Simulation summary

Calculations on reidite (zirconium silicate) with r2SCAN yield a highest principal lattice thermal conductivity (LTC) at 300 K from an r2SCAN phonon BTE calculation of 18.24 W/m·K.